{"compound": "In4SiS4", "space_group": "Cc", "method": "r2SCAN and r2SCAN+rVV10", "static dielectric constant κ": 36}